DFT results

PET-OMat-S (machine-learned potential) predicts that Sc₂InGaN₄ (R3m) has an average volume per atom of 11.5 Å^3/atom.

HSE06+D3(BJ) predicts that Hf2SnS3Se3 (P3m1) has an average volume per atom of 22.4 Å^3/atom.

r²SCAN gives Na₂HgBr₂Cl₂ (Cmmm) an average volume per atom of 26.9 Å^3/atom.

PET-OMAD-S (machine-learned potential) gives In4PAs2Sb (P-4m2) an average volume per atom of 29.0 Å^3/atom.